1. Sc2CoGa (Fm-3m): GGA-PBEsol (remark: not the ground state) elastic constant C12 82.40 GPa, elastic constant C44 52.29 GPa, Poisson's ratio (Hill average) 0.316, longitudinal speed of sound in a polycrystal 5.447 km/s, transverse speed of sound in a polycrystal 2.826 km/s, elastic Debye temperature 370.9 K
2. trigonal IrRhCoCu (P3m1): r²SCAN elastic constant C12 166.2 GPa, elastic constant C13 143.2 GPa, elastic constant C33 407.7 GPa, elastic constant C44 69.82 GPa, largest spin moment on one atom 2.163 μB, Poisson's ratio (Hill average) 0.311
3. tetragonal FePtNi2 (I4/mmm): GGA-PBEsol elastic constant C12 199.4 GPa, elastic constant C13 188.1 GPa, elastic constant C33 317.9 GPa, elastic constant C44 131.2 GPa, largest spin moment on one atom 2.952 μB, Poisson's ratio (Hill average) 0.319
4. tetragonal Co2NiAg (P4mm): GGA-PBEsol elastic constant C12 99.04 GPa, elastic constant C13 154.3 GPa, elastic constant C33 233.4 GPa, elastic constant C44 102.3 GPa, largest spin moment on one atom 1.640 μB, Poisson's ratio (Hill average) 0.319
5. tetragonal FePd2Cu (I4/mmm): GGA-PBEsol elastic constant C12 139.5 GPa, elastic constant C13 171.4 GPa, elastic constant C33 239.7 GPa, elastic constant C44 113.3 GPa, largest spin moment on one atom 3.209 μB, Poisson's ratio (Hill average) 0.326
6. rhombohedral CrNbCN (R3m): GGA-PBEsol elastic constant C12 171.5 GPa, elastic constant C13 170.6 GPa, elastic constant C33 412.4 GPa, elastic constant C44 125.2 GPa, largest spin moment on one atom 1.726 μB, Poisson's ratio (Hill average) 0.273
7. tetragonal RuCoNiAl (I-4m2): GGA-PBEsol elastic constant C12 203.8 GPa, elastic constant C13 183.3 GPa, elastic constant C33 241.6 GPa, elastic constant C44 122.1 GPa, largest spin moment on one atom 1.285 μB, Poisson's ratio (Hill average) 0.353
8. tetragonal IrCoGa2 (P4/mmm): GGA-PBEsol elastic constant C12 175.6 GPa, elastic constant C13 171.2 GPa, elastic constant C33 302.7 GPa, elastic constant C44 99.51 GPa, largest spin moment on one atom 0.303 μB, Poisson's ratio (Hill average) 0.328